First-principles data

With DFT (LDA), we obtain for a neutral vacancy on the Ag sublattice in KAg₃CdC₆N₆ (space group P312) (34-site supercell, all Δμ = 0 relative to the elemental phases) (remark: doubtful: it includes the strain energy of another functional's geometry) a defect formation energy of 2.08 eV.
Calculations on a Ca-on-Sc substitution (site 2 of 2) in YSc₄In₃N₈ (space group P2/m) (1 out of 12) with SevenNet-l3i5 (machine-learned potential) yield a substitutional energy of 1.83 eV.
With DFT (LDA), we obtain for an As-on-Se substitution (next to 2 Bi, 3 In and 1 La) in LaIn₂BiSe₄ (space group P2/m) (1 out of 16) (remark: doubtful) a net spin magnetic moment per cell of 0.198 μB and a largest single-site spin moment (m_max) of 0.056 μB.
Calculations on CuCo2As2O8 (space group P-1) with DFT-HSE06 (remark: doubtful) yield a calculated widest band gap in the vicinity of the Fermi level of 2.810 eV.
Calculations on a Mg-on-Cd substitution (next to 3 S and 1 Se) in Cd₂Zn₃SSe₄ (space group R3m) (1 out of 8) with DFT-r2SCAN yield a lattice parameter a of 4.085 Å, a c of 50.40 Å, an avg. dopant–NN distance (4 neighbors) of 2.483 Å and a relative variation of the volume per atom of -0.533 %.
Calculations on Ga₂GeBi (110) (space group I4̄2d) (film thickness 10.6 Å) with r2SCAN+SOC yield a calculated band-gap energy of 0.00 eV.
With SevenNet-0 (machine-learned potential), we obtain for SrLaIr₂Ga₂ (space group P3̄m1) a formation energy per atom of -0.64 eV per atom.
With r2SCAN+rVV10, we obtain for MgIr₄ (110) (space group I4/m) (film thickness 8.6 Å) an electron work function of 5.23 eV.
With DFT-HSE06, we obtain for the (10-10) surface of IrF3 (space group R-3c) (5.7 Å film) an ionization energy of 6.99 eV.
Calculations on a neutral Ga antisite on the C site in TiMo₂GaC₂ (space group P6₃/mmc) (48-site supercell, all Δμ = 0 relative to the elemental phases) with DFT-HSE06 (remark: doubtful: it includes the strain energy of another functional's geometry) yield a defect formation energy of 4.33 eV.
Calculations on WAg (001) (space group Cmme) (film thickness 9.3 Å) with DFT-HSE06 (remark: doubtful: it includes the strain energy of another functional's geometry) yield a surface energy of 1.01 J/m2.
With MEAM (force field), we obtain for MnFeNi₂ (110) (space group Pmmm) (film thickness 4.0 Å) (remark: not the ground state; doubtful: the cells may differ in a second way, such as a distortion that only some of them made, so their differences needn't come from the stated change) a surface energy of 1.86 J/m2.
With DFT-r2SCAN, we obtain for a (101)-cut slab of RbIF (thickness: approx. 8 Å, indexing: ordered cell, substitution: K for outermost Rb) a calculated minimum direct band gap of 1.888 eV.
With DFT-HSE06, we obtain for a Pb-on-Ag substitution in Ag₂InSnTe₄ (space group I4̄2m) (1 out of 8) an average DOS within approximately ±0.4 eV of the Fermi level of 0.250 states/eV per atom.
Calculations on the (001) surface of Li2AuSn2 (space group I41/amd) (9.8 Å film) with DFT-HSE06 yield a calculated band-gap energy of 0.00 eV.
With optB88-vdW, we obtain for a neutral vacancy on the S sublattice (next to 2 Sn and 1 Ti) in TiSnTaS₆ (space group Cm) (27-site supercell, all Δμ = 0 relative to the elemental phases) (remark: doubtful: it includes the strain energy of another functional's geometry) a defect formation energy of 1.14 eV.
With DFT (LDA), we obtain for perite PbBiO₂Cl (110) (film thickness 15.3 Å) a surface energy of 0.59 J/m2.
Calculations on a neutral Mg-on-Ir antisite in MgIrO4 (space group P21/c) (24-atom cell, from the pure elements) with OFR2 (remark: doubtful: it includes the strain energy of another functional's geometry) yield a defect formation energy of 0.22 eV.
Calculations on a neutral Si vacancy (site 1 of 3) in Mg3GeSi4N8 (space group C2) (32-atom cell, from the pure elements) with DFT-HSE06 yield a defect formation energy of 4.76 eV.
Calculations on Sr₄ZnIn (space group P4/mmm) with DFT-PBEsol yield a wavenumber of the lowest-lying optical phonon at the Brillouin zone centre (negative if imaginary) of 35.26 cm^-1.
Calculations on a Mn-on-Cu substitution (site 1 of 4) in PdAu₂Cu₄Sn₅ (space group P3m1) (1 out of 12) with HSE12s yield an average DOS within approximately ±0.4 eV of the Fermi level of 0.340 states/eV per atom, a spin polarization near the Fermi level of -1.98 % and a largest single-site spin moment (m_max) of 4.248 μB.
Calculations on Co₃CuAl₂ (112̄0) (space group P3m1) (film thickness 6.5 Å) with DFT-PBEsol yield an average DOS within approximately ±0.2 eV of the Fermi level of 0.926 states/eV per atom, a spin polarization near the Fermi level of -42.44 % and a largest single-site spin moment (m_max) of 1.513 μB.
With DFT (LDA), we obtain for a neutral Mg antisite on the Ti site (site 3 of 3) in MgTi₅Ni₆ (space group C2/m) (24-site supercell, all Δμ = 0 relative to the elemental phases) (remark: doubtful: it includes the strain energy of another functional's geometry) a defect formation energy of -0.22 eV.
Calculations on Ga substituting for Zn in LaAu4ZnAl2 (space group R-3m) (1 in 4) with r2SCAN+D3(BJ) yield a substitutional energy of 0.43 eV.
With DFT-r2SCAN, we obtain for Ba substituting for K in K2LiScCl6 (space group I4/m) (1 in 10) a substitutional energy of -0.62 eV.
Calculations on TiVWCo9 (space group R3m) with PBEsol+DMFT yield a largest long-lived d-shell local moment in the paramagnetic state of 0.242 μB, a maximum instantaneous local moment of a d shell of 1.861 μB and a quasiparticle mass enhancement of 1.498.
With SG4, we obtain for YRh₃P (100) (space group I4mm) (film thickness 5.9 Å) an electron work function of 4.14 eV.
Calculations on a Cs-on-Ba substitution (site 1 of 2) in NaBa₃Ru₂O₉ (space group P3̄m1) (1 out of 6) with vdW-DF (remark: doubtful: it includes the strain energy of another functional's geometry) yield a substitutional energy of 4.21 eV.
Calculations on the (110) surface of TiAu2Al (space group P4/mmm) (6.5 Å film) with DFT-PBEsol (remark: doubtful) yield an average DOS within approximately ±0.2 eV of the Fermi level of 0.863 states/eV per atom and a spin polarization near the Fermi level of -7.11 %.
Calculations on Zn₄SiGe₃O₁₂ (space group P1̄) with Hartree-Fock (remark: doubtful: it includes the strain energy of another functional's geometry) yield an energy relative to the composition-weighted average of ZnGeO₃ and ZnSiO₃ in their Pnma forms of 4.962 meV/atom.
Calculations on a Mn-on-vanadium substitution in V₂Cl₃Br₃ (space group P6̄2m) (1 out of 6) with BEEF-vdW (remark: doubtful: it includes the strain energy of another functional's geometry) yield a substitutional energy of 1.02 eV.
With DFT-r2SCAN, we obtain for a Ba-on-La substitution in a sheet of LaFI₂ (1 out of 9) a lattice parameter a of 4.315 Å, a height difference Δz between the highest and lowest atoms of 4.588 Å, an avg. dopant–NN distance (3 neighbors) of 2.656 Å and a relative change in area per atom of 0.333 %.